GFN1-xTB (tight binding) gives SnSi4C5 (space group P3m1) (+1.12% shear strain between [1-100] and [11-20]) (remark: doubtful) an electron band mass of 0.59 m₀.
PBE gives YAl<sub>3</sub>B<sub>2</sub>N<sub>6</sub> (space group P3m1) (on the lattice of InAl3B2N6) an electron band mass of 1.51 m₀.
PBE+D3(BJ) predicts that 3R-WS<sub>2</sub> (-3.6% biaxial strain in the (0001) plane) has an electron band mass of 0.43 m₀.
PBE predicts that ordered Hf<sub>0.5</sub>Zr<sub>0.5</sub>O<sub>2</sub> (space group P2<sub>1</sub>/m) (-1% biaxial strain in the (001) plane) has an electron band mass of 0.81 m₀.
r2SCAN predicts that ordered W<sub>0.5</sub>Mo<sub>0.5</sub>S<sub>2</sub> (space group P-6m2) (+5.4% shear strain between [1-100] and [0001]) (remark: doubtful) has an electron band mass of 0.55 m₀.
PBE+D3(BJ) predicts that In3SbS2Se4 (space group Cm) (remark: doubtful) has an electron band mass of 0.39 m₀.
optB88-vdW gives SnGeBi<sub>2</sub>Te<sub>5</sub> (space group R3m) (remark: doubtful) an electron band mass of 0.21 m₀.
PBE gives KLaHf<sub>2</sub>O<sub>6</sub> (space group I-42m) (remark: doubtful) an electron band mass of 2.27 m₀.